DFT results

Q: What does DFT-PBEsol give for Sc2AlInSi4O14 (space group No. 5)?
A: The bulk elastic modulus is 165 GPa.

Task: estimate the Stillinger-Weber (force field) result for Cd4TeSSe2 (space group No. 8).
Answer: bulk elastic modulus 52 GPa